DFT results

* YAlGe (I4_1md), on the lattice of LaAlGe: PBE (remark: doubtful) density of states within about 0.2 eV of the Fermi level 0.222 states/eV per atom
* BaRh2 (Fd-3m): PBEsol density of states within about 0.2 eV of the Fermi level 1.289 states/eV per atom, Drude plasma energy (mean over directions) 3.787 eV, resistivity times mean free path, ρλ (mean over directions) 9.746 10⁻¹⁶ Ω m²